Computed values

rev-vdW-DF2 gives an ordered monolayer of the carboxylic acid C11H5F17O2 (R-COOH → RCOO* + ½ H2, R = 1H,1H,2H,2H-perfluorodecyl) on bare WC(0001), ending in W (2.73 molecules per nm², 1 per cell) (remark: this kind of calculation missed its lab check; such changes were mostly too negative; a carboxylate has bent over, and binds through its carbon too) a work function change upon coating of -0.06 eV. r2SCAN+rVV10 gives the ligand transfer O* + BBr3 → O-BBr2* + Br*, which hands Br to a top Sn atom (originally bonded to 5 O) on clean (110) facet of rutile-structured SnO2 (1.29 nm² cell) (remark: sensitive to the slab's thickness) a zero-point correction to the adsorption energy before reaction of 0.02 eV and a ΔE_ZPE for the reaction, from isolated reactants to product of 0.04 eV. DFT (r2SCAN) predicts that Mo on In's site next to interstitial O in bixbyite In2O3 in Ia-3 (charge 0, C1 symmetry, local vibrational mode: the 5th highest of 6, mostly of atoms other than the defect's O, in a phonon gap) has a normalised kinetic energy distribution (KED) weight in the mode for a neighbouring O atom 2.65 Å away from the defect's O of 0.14, a mode KE fraction on one Mo (1.82 Å from defect O) of 0.06 and a normalised kinetic energy distribution (KED) weight in the mode for a neighbouring O atom 2.31 Å away from the defect's O of 0.04. PBEsol on rescaled r2SCAN geometries predicts that a Cl interstitial defect in tetragonal AlTiN2 in I4_1/amd, #141 (another low site, Cl takes a site of N and pushes that atom out, Cl next to 3 Al and 3 Ti and 5 N, host N displaced off the lattice sites, 0.10 Å from the nearest ideal N site) (remark: not checked against measurements; the small cell strains the interstitial, raising its energy) has an energy relative to r2SCAN's most stable site (Cl next to 3 Al, 3 Ti and 5 N, host N displaced off the lattice sites), without zero-point energy of 0.01 eV. r2SCAN+rVV10 gives the band of the Si-N stretch of NH2 bonded to Si (one mode per cell) at the reacting site after the step N-H* + Hf(NEtMe)4 → N-Hf(NEtMe)3* + HNEtMe on NH2-functionalized (101) face of α-cristobalite SiO2 (4.9 groups/nm²) (1.6 nm² cell) (remark: not checked against measurements; one of several forms of this termination; the product may have lower forms) an infrared intensity I⊥ (per cell, field perpendicular to the surface plane) of 4.0 km/mol. r2SCAN+rVV10 predicts that the band of the bend of SiH bonded to three Si (4 modes per cell) beside the reacting site before the step SiH3CH3(g) → SiH3* + CH3* (at two bonded surface atoms (bare Si and bare Si)) on (110)-oriented silicon with hydrogen surface termination outside the reaction site (1.3 nm² cell) (remark: not checked against measurements) has an infrared intensity I⊥ (per cell, field perpendicular to the surface plane) of 1.9 km/mol. DFT (LDA) predicts that the polar Pca2₁ phase of HfO2 with 6.25 cat.% La and H on 3.12% of anion sites (stress-free, one quasi-random Hf30La2O62H2 cell) (remark: not checked against measurements) has a one third of the trace of the optical dielectric tensor of 5.17. hybrid DFT (HSE06) gives a Si dangling bond (backed by three Si, a model of the Pb1 centre) with As in place of the Si near the interface of (001) silicon with a Si4O5N2 overlayer (1.1 Å into the Si from interface 2) (remark: one site in one model) a total spin magnetic moment (q = 0) of 0.00 μB, a nearest-neighbor distance of the As atom, to Si, charge state 0 of 2.344 angstrom and a q_IAO(As), charge state 0 of -0.19 e. HISS + transition-state theory with r2SCAN prefactors predicts that H interstitial in an amorphous In-W mixed oxide (In:W = 5:1 by moles of metal) (165-atom sample no. 3) (remark: a learned potential made the glass; the activation energy is too high, to judge by measurements on In-Ga-Zn oxides) has a base-10 logarithm of the defect diffusivity in cm²/s at 100 °C in the +1 charge state of -18.0, a base-10 logarithm of the defect diffusivity in cm²/s at 200 °C in the +1 charge state of -14.5, a base-10 logarithm of the defect diffusivity in cm²/s at 300 °C in the +1 charge state of -12.3 and a base-10 logarithm of the defect diffusivity in cm²/s at 400 °C in the +1 charge state of -10.7. ωB97M-V/SMD//B3LYP-D4 gives the second intermediate in the aqueous cleavage of the Si-Ge bond of SiH2F-GeH3 (a cluster model of SiGe) by F⁻ (3 further explicit waters, etchant at 1 mol/L, associative path; at this point: with the bond broken and a new group on the center) a central Si atomic charge (IAO) of 1.47 e and a charge of the departing Ge atom in the intrinsic atomic orbital basis of -0.40 e. ωB97M-V//r2SCAN+rVV10 predicts that MeOH adsorbed on bare amorphous HfO2 (coverage 0.84 per nm², intact) (remark: not checked against measurements; one small patch, and a learned potential made the glass; at best metastable, as a reacted form is lower in r2SCAN+rVV10) has a ΔE_ads (negative means binding) of -1.85 eV. ωB97M-V/SMD//B3LYP-D4 gives the first intermediate in the aqueous cleavage of the Si-O bond of Si(OH)2F-OH by H3PO4 with H3O⁺ (3 further explicit waters, etchant at 1 mol/L, its parts already together, associative path; at this point: adduct) a Wiberg bond index of the Si–O bond to the leaving group of 0.70, a central Si atomic charge (IAO) of 1.93 e and a charge of the departing O atom in the intrinsic atomic orbital basis of -0.87 e. HSE06-D3(BJ)//r2SCAN+rVV10 predicts that the reaction Zn(CH3)2(g) → ZnCH3* + CH3* (dissociative adsorption; ZnCH3 goes to the P atom and CH3 to the In atom) at two bonded surface atoms (bare In and bare P) on clean InP (111)A substrate with the (2×2) surface structure (1.80 nm² cell) (remark: not checked against measurements) has an adsorption energy before reaction (negative if bound) of -0.65 eV and a reaction energy ΔE, separated reactants → product of -2.04 eV. r2SCAN+rVV10 on rescaled rev-vdW-DF2 geometries predicts that inward diffusion of O at the N-terminated ε-TaN(10-11) surface (the most weakly bound atom of an adsorbed layer of 4.8 O atoms/nm² (4 per cell), with the others left on the surface, from its most stable site up to 2.15 Å deep to that 2.15 to 4.3 Å deep) (remark: not checked against measurements; metastable, as a structure with another adatom moved lies lower; the saddle leads to a state with a displaced host atom) has an energy barrier for the entire pathway, neglecting zero-point vibrational energy of 2.87 eV. PBE0-D3(BJ)/SMD//B3LYP-D4 with 12 explicit outer waters gives the aqueous equilibrium [Zn(C2H3N3)2(H2O)4]²⁺ ⇌ [Zn(C2H2N3)(C2H3N3)(H2O)4]⁺ + H⁺ (ligand, in any protonation state: 1,2,4-triazole) (remark: the same calculation in ωB97M-V/SMD missed its lab check; the method's mean absolute error on like measurements is 2.2 log units) a pK_a at 25 °C of 3.9. r2SCAN+rVV10 gives the band of the symmetric N-H stretch of weakly hydrogen-bonded NH2 bonded to Si (2 modes per cell) at the reacting site after the step N-MoF5* + NH3 → N-MoF4(NH2)* + HF (earlier: MoF6 binds at N-H and loses F as HF; one surface proton had also moved) on β-Si3N4(0001) with 6.0 NH2 and 6.0 NH per nm² (1.5 nm² cell) (remark: such values missed their lab check in r2SCAN+rVV10; the product may have lower forms) an intensity-weighted harmonic frequency ΣI_iω_i/ΣI_i of 3501 cm-1 and a harmonic wavenumber after deuteration (H → D) of 2531 cm-1.